Simulation summary

According to PBEsol+D3(BJ), the Cs₂I₆Sn double perovskite (111) surface (13.3 Å film) (remark: doubtful: it includes the strain energy of another functional's geometry) has a surface energy of 0.2 J/m².
At the LDA level, the (010) surface of Ge2BiSbTe5 (Cm) (6.1 Å film) (remark: doubtful: it includes the strain energy of another functional's geometry) shows a surface energy of 0.2 J/m².
According to PBEsol, the cubic BrNbSe (001) surface (F4̄3m) (5.2 Å film) has a surface energy of 0.3 J/m².
According to PBE, the cubic MnS (001) surface (Fm3̄m) (14.9 Å film) (remark: not the ground state; doubtful: it includes the strain energy of another functional's geometry) has a surface energy of 0.2 J/m².